perovskite HfSrS<sub>3</sub> [Pnma] by r²SCAN => bulk modulus 79 GPa
GeO<sub>2</sub> [Pnma] by r2SCAN+rVV10 => bulk modulus 161 GPa; vs expt.: GeO2 (rutile, P42/mnm): bulk modulus = 265 GPa (single crystal, isothermal, K' assumed 4, diamond anvil cell XRD)
wurtzite-derived ZnSiN<sub>2</sub> by r2SCAN+rVV10 => bulk modulus 218 GPa
NbPbSe<sub>2</sub> [P-6m2] by r²SCAN => bulk modulus 64 GPa
Al<sub>2</sub>ScGd [Fm-3m] by r²SCAN => bulk modulus 70 GPa
SrBe2N2 [I4/mcm], no spin by r²SCAN => bulk modulus 113 GPa
Pd3Bi2 [P-6m2] by r²SCAN => bulk modulus 107 GPa
Mo<sub>2</sub>V<sub>3</sub>B<sub>6</sub> [Cmmm] by r²SCAN => bulk modulus 305 GPa
PbSrLi<sub>2</sub> [Fm-3m] by r²SCAN => bulk modulus 30 GPa
BiSrAgTe<sub>3</sub> [Cmcm] by r2SCAN+rVV10 => bulk modulus 41 GPa
Nb<sub>4</sub>OsN<sub>3</sub>H<sub>2</sub> [P-6m2], no spin by r²SCAN => bulk modulus 289 GPa
CuCoO<sub>4</sub>H<sub>2</sub> [Pmc2<sub>1</sub>] by r2SCAN+rVV10 => bulk modulus 142 GPa
Eu<sub>2</sub>Ca<sub>2</sub>Sb<sub>2</sub>O [I4/mmm] by r2SCAN+rVV10 => bulk modulus 53 GPa
Al<sub>3</sub>AgLa<sub>2</sub> [P6/mmm] by r²SCAN => bulk modulus 62 GPa
GdYN2 [R-3m] by r²SCAN => bulk modulus 165 GPa
low-pressure Mg<sub>3</sub>BN<sub>3</sub> by r²SCAN => bulk modulus 108 GPa